r2SCAN+U+rVV10 gives KCrSn2Cl8 (P-1) an electrons per atom (filled shells, Sn 5p) of 1.3, an electrons per atom (filled shells, Cl 3p) of 5.5 and a band centre from the valence band top (filled shells, Cl 3p) of -2.40 eV.
r2SCAN+U shifted to the HSE06 gap gives VMnO3 (Cmcm, No. 63) a refractive index at 589 nm (along a) of 1.92, a refractive index at 589 nm (along b) of 2.15 and a refractive index at 589 nm (along c) of 1.99.